Computed values

Crystal; Case; Method; Remark; Initial-state part of the O 1s shift (relative to O bonded to C and Sb in gaseous Sb(OEt)3) [eV]
silanol-terminated SiO2 (α-cristobalite, (101) face) with 4.9 single ≡Si–OH sites per nm²; "O atom (in C5H14OSbSiTe; bonded to C and Sb; accepting an H bond from O) of the adsorbed product of the step O-Sb(OEt)2* + Te(SiMe3)2 → O-Sb(OEt)(Te(SiMe3))* + SiMe3(OEt) (earlier: Sb(OEt)3 binds at O-H and loses OEt as EtOH), surface coverage 0.61 nm⁻²"; r²SCAN ΔSCF on r²SCAN+rVV10 geometries; "not checked against measurements; the product may have lower forms"; 1.04